Calculated properties

The reaction N-H* + AlMe2(OiPr) → N-AlMe(OiPr)* + CH4 (first ligand exchange) on (101) surface of α-cristobalite SiO2 with a surface NH2 density of 4.9 nm⁻² (surface supercell of 1.63 nm²) was studied in r2SCAN+rVV10 (remark: the surface is metastable, as it has a lower form), where its d(H–C) at the TS (bond formed) equals 1.52 Å, its d(Al–N) at the TS (bond formed) equals 1.95 Å, its transition-state interatomic distance of the N–H bond broken in the reaction equals 1.22 Å, its transition-state interatomic distance of the Al–C bond broken in the reaction equals 2.26 Å and its lower bound on the imaginary mode frequency at the first-order saddle point equals 1097 cm-1.
The reaction N-AlMe2* + NH3 → N-AlMe(NH2)* + CH4 (co-reactant's ligand exchange; following N-H* + AlMe3 → N-AlMe2* + CH4; the grafted Al is bonded to one N and two NH2 of the surface) on β-Si3N4(0001), surface coverage 6.0 NH2 nm⁻² and 6.0 NH nm⁻² (surface supercell of 1.50 nm²) was studied in r2SCAN+rVV10, where its d(H–C) at the TS (bond formed) equals 1.89 Å, its d(Al–N) at the TS (bond formed) equals 2.03 Å, its transition-state interatomic distance of the N–H bond broken in the reaction equals 1.04 Å, its transition-state interatomic distance of the Al–C bond broken in the reaction equals 2.94 Å and its lower bound on the imaginary mode frequency at the first-order saddle point equals 223 cm-1.
Within r2SCAN+rVV10, the reaction O-H* + O-GaMe2* → (O)2GaMe* + CH4 (later ligand exchange; following O-H* + GaMe3 → O-GaMe2* + CH4; the grafted Ga is bonded to one O and one OH of the surface) on hydroxylated α-Al2O3(0001), with 15.3 bridging OH per nm² (1.37 nm² cell) is found to have a d(H–C) at the TS (bond formed) of 1.29 Å, a transition-state interatomic distance of the O–H bond broken in the reaction of 1.36 Å, a transition-state interatomic distance of the Ga–C bond broken in the reaction of 2.31 Å and a lower bound on the imaginary mode frequency at the first-order saddle point of 964 cm-1.